| crystal | symmetry | theory | result |
|---|---|---|---|
| BaBi3Fe3TiO12 | R3, No. 146 | r2SCAN+U shifted to the HSE06 gap | refractive index n (λ → ∞) 2.37; electronic contribution to the dielectric constant 5.61; n(589 nm) 2.48; static electronic birefringence 0.083; birefringence Δn at 589 nm 0.105; Vd 17 |
| Cu2TiS3 | C2/m | r2SCAN shifted to the HSE06 gap | refractive index n (λ → ∞) 3.34; electronic contribution to the dielectric constant 11.1; n(589 nm) 3.98; static electronic birefringence 0.254; birefringence Δn at 589 nm 0.463; direct-transition absorption onset at α = 1 × 10⁴ cm⁻¹ 1.31 eV |